First-principles data

crystal	case	theory	remark	result
β-Si3N4(0001) with 6.0 NH2 and 6.0 NH per nm²	Br atom (bonded to Br) of intact adsorbed Br2, coverage 0.67 per nm²	r2SCAN on r2SCAN+rVV10 geometries	-	Bader charge of Br (ground state) -0.33 e
amorphous HfO2 with 6.7 OH per nm²	Br atom (no bond to the surface; accepting 5 H bonds from O) of reacted HBr (split into Br (with no bond to the surface) and H (on O)), coverage 0.84 per nm²	r2SCAN on r2SCAN+rVV10 geometries	one small patch, and a learned potential made the glass; other products may be lower	Bader charge of Br (ground state) -0.74 e; Bader charge of Br (with the core hole, counting its charge) 0.06 e; adsorbate's gain of Bader electrons with the core hole (which overstates the charge transfer) 0.20